Simulation summary

Crystal & Space group & System & Method & ΔHf [eV/atom] \\
\hline
LaMn₂P₂ & I4/mmm & - & r2SCAN & -1.1 \\
NiAuSn₂Bi₄ & P3m1 & treated as non-magnetic & r²SCAN+rVV10 & -0.1 \\